First-principles data

compound	system	functional	remark	result
amorphous SiOₓ with x = 1.75 (modelled as Si40O70)	reaction Si-Si + H2 → Si-H + H-Si of one molecule with one Si-Si bond, at one 2.37 Å bond picked for a low transition state and for a low product, with the attacked Si bonded to 3 O and 1 Si, and the leaving Si to 3 O and 1 Si at angles of 107°, 110° and 112° to the bond, in the product	r2SCAN+rVV10	the glass is a bond-switching model	q$_{Bader}$(attacked Si) 3.13 e; atoms-in-molecules (AIM) net charge of the leaving silicon 3.13 e; net atomic charge of the molecule's attacking H from Bader analysis -0.67 e; Bader charge q(H) of the transferred atom -0.68 e
methyl-terminated OSG (SiCOH) with Me/Si = 1.0 (Si$_{22}$C$_{22}$O$_{33}$H$_{66}$ cell)	reaction Si-CH3 + H2S → Si-SH + CH4 of one molecule with one Si-CH3 bond, at one 1.85 Å bond picked for a low product, with the attacked Si bonded to 2 O and 2 C, and the leaving C to 3 H and 1 Si at angles of 111°, 111° and 112° to the bond, at the transition state	r2SCAN+rVV10	the glass is a bond-switching model	q$_{Bader}$(attacked Si) 2.99 e; atoms-in-molecules (AIM) net charge of the leaving carbon -0.51 e; QTAIM charge of the molecule's S atom -0.45 e; Bader charge q(H) of the transferred atom 0.08 e
amorphous SiOCN with 11% H (modelled as Si40O40N18C10H14)	reaction Si-C + CH3OH → Si-OCH3 + H-C of one molecule with one Si-C bond, at one 1.98 Å bond picked for a low transition state and for a low product, with the attacked Si bonded to 2 O, 1 N and 1 C, and the leaving C to 2 H and 2 Si at angles of 97°, 109° and 140° to the bond, with the molecule beside it, before it reacts	r2SCAN+rVV10	the glass is a bond-switching model	q$_{Bader}$(attacked Si) 3.08 e; atoms-in-molecules (AIM) net charge of the leaving carbon -1.26 e; QTAIM charge of the molecule's O atom -1.29 e; Bader charge q(H) of the transferred atom 0.66 e
a-La$_2$Si$_2$O$_7$	reaction Si-O + H2 → Si-H + H-O of one molecule with one Si-O bond, at the transition state, for one typical 1.61 Å Si–O bond, with the attacked Si bonded to 4 O and the leaving O to 1 Si and 2 La at 95° and 139° to the bond	r2SCAN+rVV10	a learned potential made the glass; other bonds change too; the attacked bond doesn't fully break	q$_{Bader}$(attacked Si) 3.17 e; atoms-in-molecules (AIM) net charge of the leaving oxygen -1.49 e; net atomic charge of the molecule's attacking H from Bader analysis -0.61 e; Bader charge q(H) of the transferred atom 0.61 e
a-SiOC (9 at.% C, H-free, Si$_{42}$C$_{10}$O$_{64}$ supercell)	reaction Si-C + HBr → Si-Br + H-C of one molecule with one Si-C bond, at one 1.97 Å bond picked for a low product, with the attacked Si bonded to 3 O and 1 C, and the leaving C to 4 Si at angles of 100°, 110° and 111° to the bond, in the product	r2SCAN+rVV10	the glass is a bond-switching model	q$_{Bader}$(attacked Si) 3.14 e; atoms-in-molecules (AIM) net charge of the leaving carbon -2.17 e; QTAIM charge of the molecule's Br atom -0.69 e; Bader charge q(H) of the transferred atom 0.08 e
amorphous SiO_x (x = 1.5) in a supercell of composition Si$_{44}$O$_{66}$	reaction Si-Si + H2 → Si-H + H-Si of one molecule with one Si-Si bond, at one 2.36 Å bond picked for a low transition state, with the attacked Si bonded to 2 O and 2 Si, and the leaving Si to 2 O and 2 Si at angles of 97°, 115° and 117° to the bond, with the molecule beside it, before it reacts	r2SCAN+rVV10	the glass is a bond-switching model	q$_{Bader}$(attacked Si) 1.64 e; atoms-in-molecules (AIM) net charge of the leaving silicon 1.65 e; net atomic charge of the molecule's attacking H from Bader analysis 0.04 e; Bader charge q(H) of the transferred atom -0.04 e
amorphous SiO$_2$ containing one OH for every six silicon atoms (simulated as Si$_{36}$O$_{75}$H$_6$)	reaction Si-OH + HBr → Si-Br + H2O of one molecule with one Si-OH bond, at one 1.61 Å bond picked as typical, with the attacked Si bonded to 4 O, and the leaving O to 1 H and 1 Si at an angle of 121° to the bond, with the molecule beside it, before it reacts	r2SCAN+rVV10	the glass is a bond-switching model	q$_{Bader}$(attacked Si) 3.25 e; atoms-in-molecules (AIM) net charge of the leaving oxygen -1.47 e; QTAIM charge of the molecule's Br atom -0.14 e; Bader charge q(H) of the transferred atom 0.17 e